PrNiSb2 (P4/nmm), (101) surface
functional: RPBE
remark: on (101), nearest to Ni and Pr
ΔE‡(CO* dissociation, RPBE): 2.17 eV
RPBE activation energy for CO dissociation from the gas phase: 0.90 eV
RPBE transition-state energy for CO dissociation: 0.90 eV

tetragonal Nb3Ir5(101) surface (I4/mmm)
functional: RPBE
remark: on the NbIr side of (101), C next to Ir and Nb, O to Nb
ΔE‡(CO* dissociation, RPBE): 0.90 eV
RPBE transition-state energy for CO dissociation: -0.84 eV
RPBE energy of CO fragments coadsorbed on neighboring sites: -1.84 eV